r2SCAN gives the 193Ir nuclear gamma resonance (NGR) spectrum of SrIrGa₂ in Cmcm, orthorhombic a quadrupole splitting (Ir) of 2.63 mm/s, a field gradient Vzz (Ir) of 17.1 ×10²¹ V/m² and a field gradient's asymmetry (Ir) of 0.01.
r²SCAN+rVV10 predicts that the 193Ir nuclear gamma resonance (NGR) spectrum of Ba₂IrSbN in P4/mmm, tetragonal has a quadrupole splitting (Ir) of -10.02 mm/s, a field gradient Vzz (Ir) of -65.0 ×10²¹ V/m² and a field gradient's asymmetry (Ir) of 0.00.
r2SCAN gives the 193Ir nuclear gamma resonance (NGR) spectrum of SrCrIrO₆ in P312, trigonal a quadrupole splitting (Ir) of 1.98 mm/s, a field gradient Vzz (Ir) of 12.0 ×10²¹ V/m² and a field gradient's asymmetry (Ir) of 0.66.
r2SCAN gives the 197Au Mössbauer spectrum of AuScS2 in R3m a quadrupole splitting (Au) of -2.37 mm/s, a field gradient Vzz (Au) of -22.4 ×10²¹ V/m² and a field gradient's asymmetry (Au) of 0.00.
r2SCAN predicts that the 193Ir nuclear gamma resonance (NGR) spectrum of WFe₂Ir in I4̄m2, tetragonal has a quadrupole splitting (Ir) of -0.85 mm/s, a field gradient Vzz (Ir) of -5.49 ×10²¹ V/m² and a field gradient's asymmetry (Ir) of 0.00.
r²SCAN+rVV10 predicts that the 193Ir nuclear gamma resonance (NGR) spectrum of Sr₈IrAu₂ in C2/m, monoclinic has a quadrupole splitting (Ir) of 0.68 mm/s, a field gradient Vzz (Ir) of 3.98 ×10²¹ V/m² and a field gradient's asymmetry (Ir) of 0.84.
r2SCAN gives the 197Au nuclear gamma resonance (NGR) spectrum of NbNi₃Au₂ in Cmmm, orthorhombic a quadrupole splitting (Au) of -0.34 mm/s, a field gradient Vzz (Au) of -3.22 ×10²¹ V/m² and a field gradient's asymmetry (Au) of 0.10.
r2SCAN predicts that the 197Au nuclear gamma resonance (NGR) spectrum of Ba₁₂IrAu₆ in R3̄, rhombohedral has a quadrupole splitting (Au) of 1.58 mm/s, a field gradient Vzz (Au) of 13.6 ×10²¹ V/m² and a field gradient's asymmetry (Au) of 0.77.
r2SCAN predicts that the 197Au nuclear gamma resonance (NGR) spectrum of LaY₂Au₂Zn₂Si₄ in Immm, orthorhombic has a quadrupole splitting (Au) of -1.24 mm/s, a field gradient Vzz (Au) of -11.3 ×10²¹ V/m² and a field gradient's asymmetry (Au) of 0.43.
r2SCAN predicts that the 193Ir Mössbauer spectrum of Hf2ZrIr2CuAl3 in Amm2 has a quadrupole splitting (Ir) of 6.59 mm/s, a field gradient Vzz (Ir) of 42.7 ×10²¹ V/m² and a field gradient's asymmetry (Ir) of 0.03.
r2SCAN gives the 197Au nuclear gamma resonance (NGR) spectrum of La₂AuZn in Pmma, orthorhombic a quadrupole splitting (Au) of -0.50 mm/s, a field gradient Vzz (Au) of -4.60 ×10²¹ V/m² and a field gradient's asymmetry (Au) of 0.33.
r2SCAN predicts that the 193Ir nuclear gamma resonance (NGR) spectrum of Zr₂Co₂Ir in Immm, orthorhombic has a quadrupole splitting (Ir) of 3.58 mm/s, a field gradient Vzz (Ir) of 22.0 ×10²¹ V/m² and a field gradient's asymmetry (Ir) of 0.60.